First-principles data

With r2SCAN, we obtain for SbOCl(100) surface [P21/c, No. 14] (top layer Cl, then Sb and Cl) a computed band gap at the surface of 3.49 eV.

With r2SCAN+rVV10 with HSE06 band edges, we obtain for the point defect V_Zn in CaZn2Sb2 [P-3m1, No. 164] (at the chemical potential limit most favorable to the defect) a defect formation energy of the 0 charge state for EF at the valence band edge of 0.61 eV, a defect formation energy of the -1 charge state for EF at the valence band edge of 0.62 eV and a defect formation energy of the -2 charge state for EF at the valence band edge of 0.66 eV.